DFT results

With rev-vdW-DF2, we obtain for Co(iPr-amd)2 adsorbed on Co/Si-terminated CoSi(100) precovered with 20.5 Co per nm² (1.56 nm² cell, iPr-amd: N,N'-diisopropylacetamidinate) a shortest bond from adsorbate Co to surface Co of 2.32 Å, a shortest bond from adsorbate N to surface Co of 1.92 Å, a longest C-C bond length within the adsorbate of 1.54 Å, a longest C-N bond length within the adsorbate of 1.50 Å and a longest Co-N bond length within the adsorbate of 2.04 Å.
With rev-vdW-DF2, we obtain for the CoCl adsorbate on the CoAl(110) slab with mixed Al–Co termination and a pre-existing adlayer of 3.3 CH3CH(CH2)CH3 units per nm² (supercell area of 0.91 nm²) a shortest bond from adsorbate Co to surface Co of 2.24 Å, a shortest bond from adsorbate Co to surface Al of 2.59 Å and a Co-Cl bond length within the adsorbate of 2.13 Å.